DFT results

- In4BiSb3 [I4mm], at 1.5 GPa: GGA-PBEsol average volume per atom 27 Å^3/atom
- orthorhombic Al2SSe2 [Imm2]: PET-OMat-S (machine-learned potential) average volume per atom 25 Å^3/atom
- Cu6SnWSe4S4 [Imm2], +0.8% biaxial strain in the (010) plane: PET-OMat-S (machine-learned potential) average volume per atom 22 Å^3/atom
- Pd2In [P-1]: vdW-DF-cx electronic density of states near the Fermi level (within about 0.4 eV) 0.330 states/eV per atom
- trigonal RbBaSbCl6 [P312]: MS-B86bl average volume per atom 42 Å^3/atom
- Ba2SbZnN [P4/mmm]: optB88-vdW wavenumber of the lowest-lying optical phonon at the Brillouin zone centre (negative if imaginary) 40.16 cm-1
- AlTe [Fm-3m]: AM05 (remark: without LO-TO splitting) highest-frequency Γ mode without LO–TO splitting 150 cm-1
- Ti3Al2 [R-3m]: PET-OMat-S (machine-learned potential) (remark: without LO-TO splitting) highest-frequency Γ mode without LO–TO splitting 337 cm-1